First-principles data

DD-RSH-CAM run on molybdenite (MoS₂) [P6₃/mmc], Ni interstitial (Niᵢ) finished: minimum Ni–S interatomic distance in charge state +2 = 2.43 Å, minimum Ni–S interatomic distance in charge state +1 = 2.18 Å, minimum Ni–S interatomic distance in charge state 0 = 2.18 Å
HSE06 run on Ni on Hf's site in free-standing monolayer 1T-HfS2 (remark: such sites, shapes and spins missed their lab check) finished: d_NN(Ni–S), q = -2 = 2.53 Å, Bader (QTAIM) charge of the Ni atom, q = -2 = 0.95 e
DD-RSH-CAM run on wurtzite CdS, Ni interstitial (Niᵢ) finished: minimum Ni–S interatomic distance in charge state +2 = 2.55 Å, minimum Ni–S interatomic distance in charge state +1 = 2.32 Å